Calculated properties

Formula	Symmetry	Theory	Computed VBM–CBM gap [eV]
Pb2YSbO6	C2/c, No. 15	DD-RSH-CAM with spin-orbit coupling	4.35
SrCa3Sn4O12	Pm	HSE06	3.98